Computed values

r2SCAN+rVV10//rev-vdW-DF2 gives SiH3SiHSiH3(ads) → SiH3SiH(ads) + SiH3(ads) on TiSi(210) (Si termination, cell axes b < c < a) (remark: the same calculation in rev-vdW-DF2 missed its lab check; an adsorbate has partly split) an E_a from the adsorbed reactant of 0.52 eV.
rev-vdW-DF2 predicts that SiH3N(CH3)2(ads) → SiH2N(CH3)2(ads) + H(ads) on iPr-dad-precovered (0.6 nm⁻²) Ni/Si-terminated NiSi(111) (1.54 nm² cell, iPr-dad: 1,4-diisopropyl-1,4-diazabutadiene) (remark: this method missed its lab check on clean surfaces' barriers; an adsorbed state may be short-lived) has an E_a from the adsorbed reactant of 0.05 eV.
rev-vdW-DF2 predicts that the transfer of one hydrogen atom from N2H4* to the surface, leaving NH2NH*, on Rh(111) initially covered with 1.3 Cp rings/nm² (in-plane cell area 1.57 nm²) (remark: this method missed its lab check on clean surfaces' barriers) has an E_a from the adsorbed reactant of 0.74 eV and an E_TS − E(separately adsorbed products) of 1.19 eV.
r2SCAN+rVV10//rev-vdW-DF2 gives the reaction CHCHCH* → C2H2* + CH* on Al/Cu-terminated η2-CuAl(001) (axes b < c < a) (remark: the same calculation in rev-vdW-DF2 missed its lab check; the surface itself rearranges) an E_a from the adsorbed reactant of 2.14 eV.
RPBE//rev-vdW-DF2 predicts that the reaction Ni(Me-amd)2* → Ni(CH3NC(CH3)NCH2)(Me-amd)* + H* on Al/Ni-terminated NiAl(110) precovered with 11.0 H per nm² (1.64 nm² cell, Me-amd: N,N'-dimethylacetamidinate) has an E_a from the adsorbed reactant of 2.05 eV and an E_TS relative to the gas-phase reactant of 1.47 eV.
optB88-vdW//rev-vdW-DF2 predicts that the reaction Co(iPr-amd)2* → Co(CH3CH(CH2)NC(CH3)NCH(CH3)CH3)(iPr-amd)* + H* on Co/Si-terminated CoSi(100) precovered with 2.6 CH3 per nm² (1.56 nm² cell, iPr-amd: N,N'-diisopropylacetamidinate) (remark: the same calculation in rev-vdW-DF2 missed its lab check on clean surfaces' barriers; a bond is so stretched that an adsorbate may be little more than its pieces) has an E_a from the adsorbed reactant of 1.25 eV.
optB88-vdW//rev-vdW-DF2 predicts that the reaction Hf(CH3)2Cp2* → Hf(CH3)2(Cp)* + (Cp)* on Si-terminated HfSi(210) (axes b < c < a) (remark: the same calculation in rev-vdW-DF2 missed its lab check; DFT didn't follow the whole path) has an E_a from the adsorbed reactant of 1.18 eV and an E_TS relative to the gas-phase reactant of -0.18 eV.
RPBE//rev-vdW-DF2 gives the dissociation of adsorbed CHCCC into adsorbed CCCC and H on the Al/Ru-terminated RuAl(110) surface an E_a from the adsorbed reactant of 0.69 eV.
optB88-vdW//rev-vdW-DF2 predicts that the IrO(CH2CHCHCH2)* fragmentation step giving IrO* + CH2CHCHCH2* on an Ir(100) slab (remark: the same calculation in rev-vdW-DF2 missed its lab check; the surface itself rearranges; only an estimate, as no saddle converged) has an E_a from the adsorbed reactant of 0.95 eV.
optB88-vdW//rev-vdW-DF2 gives the reaction cod* → cyclo[CH2CH2CHCHCH2CHCHCH]* + H* on Pt(111) (cod: 1,5-cyclooctadiene) (remark: the same calculation in rev-vdW-DF2 missed its lab check) an E_a from the adsorbed reactant of 0.68 eV and an E_TS relative to the gas-phase reactant of -1.47 eV.
r2SCAN+rVV10//rev-vdW-DF2 gives the reaction Ta((CH3)3CN)(N(CH3)2)2* → Ta((CH3)3CN)(N(CH3)2)* + N(CH3)2* on N-terminated ε-TaN(10-11) (remark: the same calculation in rev-vdW-DF2 missed its lab check) an E_a from the adsorbed reactant of 1.08 eV.
r2SCAN+rVV10//rev-vdW-DF2 predicts that SiBrCl2* → SiBrCl* + Cl* on the Sc/Si-terminated ScSi(010) surface (lattice constants c < a < b) (remark: the same calculation in rev-vdW-DF2 missed its lab check; the barrier may be too low, as DFT didn't follow the whole path) has an E_a from the adsorbed reactant of 0.09 eV.
r2SCAN+rVV10//rev-vdW-DF2 gives the surface reaction CHC(ads) → CH(ads) + C(ads) on the Si/Ti-terminated (131) face of C54-TiSi2 (lattice parameters a < b < c) (remark: the same calculation in rev-vdW-DF2 missed its lab check) an E_a from the adsorbed reactant of 1.41 eV.
optB88-vdW//rev-vdW-DF2 predicts that CHCN* → CHC* + N* on Al/Cu-terminated θ-CuAl2(101) (remark: the same calculation in rev-vdW-DF2 missed its lab check; the surface itself rearranges) has an E_a from the adsorbed reactant of 1.09 eV.
RPBE//rev-vdW-DF2 gives the reaction cyclo[CH(SiI)CHCHCHCH]* → (Cp)* + SiI* on Si-terminated Mo5Si3(110) (remark: a bond is so stretched that an adsorbate may be little more than its pieces; the barrier may be far too high, as the path may not begin at the reactant's lowest pose) an E_a from the adsorbed reactant of 0.41 eV.
RPBE//rev-vdW-DF2 predicts that the reaction Al(CH3)2(Cp)* → Al(CH3)2* + (Cp)* on Al-terminated Ni2Al3(10-11) (remark: an adsorbate's ring lies on the surface, and has nearly left its metal; the top lies below the separated reactants or products) has an E_a from the adsorbed reactant of -0.09 eV.
RPBE//rev-vdW-DF2 predicts that Mo(CH2CHCHCH2)3* → Mo(CH2CHCHCH2)2(CH2CHCHCH)* + H* on Mo(110) precovered with 11.4 O/nm² (in-plane cell area 1.75 nm²) (remark: the layer has a lower arrangement that the search missed; a lower path may have been missed) has an E_a from the adsorbed reactant of 0.89 eV.
r2SCAN+rVV10//rev-vdW-DF2 gives the reaction CH2CHCHC* → CHCHCHC* + H* on Co(0001) (remark: the same calculation in rev-vdW-DF2 missed its lab check) an E_a from the adsorbed reactant of 0.44 eV.
RPBE//rev-vdW-DF2 predicts that SiH2I2(ads) → SiH2I(ads) + I(ads) on WSi2(112) (tetragonal, Si termination, O precoverage 12.9 nm⁻²) (in-plane cell area 1.24 nm²) (remark: the surface itself rearranges; it may split as it lands; may include a further rebuilding of the surface; only an estimate, as no saddle converged; the reactant is unbound in this method, so this means little) has an E_a from the adsorbed reactant of 1.82 eV.
rev-vdW-DF2 gives *SiI2OCH3 decomposition to *CH3O + *SiI2 over the Si-terminated (021) facet of ZrSi2 (lattice constants c < a < b) (remark: this method missed its lab check; a lower path, on which other bonds change too, may exist) an E_a from the adsorbed reactant of 0.88 eV.
optB88-vdW//rev-vdW-DF2 predicts that the reaction SiH3Cl* → SiH2Cl* + H* on Si-terminated TaSi2(10-12) precovered with 7.9 Br per nm² (1.53 nm² cell) (remark: the same calculation in rev-vdW-DF2 missed its lab check on clean surfaces' barriers; the surface itself rearranges; an adsorbed state may be short-lived; the layer has a lower arrangement that the search missed; may include a further rebuilding of the surface) has an E_a from the adsorbed reactant of 1.27 eV.
rev-vdW-DF2 gives the reaction Ru(C2H5)Cp(CO)2* → Ru(C2H5)(CO)2* + (Cp)* on Ru(0001) precovered with 7.5 CO per nm² (1.59 nm² cell) (remark: this method missed its lab check on clean surfaces' barriers; DFT didn't follow the whole path) an E_a from the adsorbed reactant of 1.68 eV and an E_TS relative to the gas-phase reactant of -0.81 eV.
optB88-vdW//rev-vdW-DF2 gives the dissociation CH3* → CH2* + H* on the mixed Al/Co-terminated CoAl(110) surface precovered with 7.7 CH3 per nm² (in-plane cell area 0.91 nm²) (remark: the same calculation in rev-vdW-DF2 missed its lab check on clean surfaces' barriers; the program warned about an electronic state) an E_a from the adsorbed reactant of 0.56 eV.
rev-vdW-DF2 gives the reaction Al(C2H5)2(Cp)* → Al(C2H5)(Cp)* + C2H5* on Al/Rh-terminated RhAl(110) (remark: this method missed its lab check; an adsorbate's ring lies on the surface, and has nearly left its metal) an E_a from the adsorbed reactant of 0.24 eV.
rev-vdW-DF2 gives the dissociation of adsorbed CH3CH2NH2 into adsorbed CH2CH2NH2 and H on the Co/Si-terminated CoSi2(110) surface (remark: this method missed its lab check) an E_a from the adsorbed reactant of 0.96 eV and an E_TS relative to the gas-phase reactant of -0.30 eV.
rev-vdW-DF2 predicts that the reaction SiH3CH3* → CH3* + SiH3* on Ru/Si-terminated CsCl-type RuSi(110) precovered with 7.2 Cl per nm² (in-plane cell area 0.97 nm²) (remark: this method missed its lab check on clean surfaces' barriers; the layer rearranges into a higher form than its reference, and a lower one may exist; the barrier may be too high, as the path starts above the reactants' lowest state; the surface itself rearranges) has an E_a from the adsorbed reactant of 1.52 eV.
optB88-vdW//rev-vdW-DF2 gives the reaction SiH2CH3* → SiHCH3* + H* on Si/Ti-terminated Ti5Si3(0001) (remark: the same calculation in rev-vdW-DF2 missed its lab check; the program warned about an electronic state) an E_a from the adsorbed reactant of 0.69 eV.
optB88-vdW//rev-vdW-DF2 gives the reaction Ni(CH2CHCH2)(Cp)* → Ni(cyclo[CCHCHCHCH])(CH2CHCH2)* + H* on Ni-terminated δ-Ni2Si(100) (axes b < a < c) (remark: the same calculation in rev-vdW-DF2 missed its lab check; an adsorbate's ring lies on the surface, and has nearly left its metal; close to its periodic image, so may depend on the cell's size; the barrier may be too low, as DFT didn't follow the whole path) an E_a from the adsorbed reactant of 1.50 eV.
RPBE//rev-vdW-DF2 predicts that the reaction Hf(N(CH3)2)3(Cp)* → Hf(N(CH3)2)2(Cp)* + N(CH3)2* on Hf/N-terminated HfN(100) (remark: only an estimate, as no saddle converged; the reactant is unbound in this method, so this means little) has an E_a from the adsorbed reactant of 0.01 eV.
r2SCAN+rVV10//rev-vdW-DF2 predicts that Al(CH3)ClF* → AlClF* + CH3* on D0₂₃ ZrAl3(110) (Al-terminated) (remark: the same calculation in rev-vdW-DF2 missed its lab check; the top lies below the separated reactants or products) has an E_a from the adsorbed reactant of 0.35 eV and an E_TS relative to the gas-phase reactant of -1.83 eV.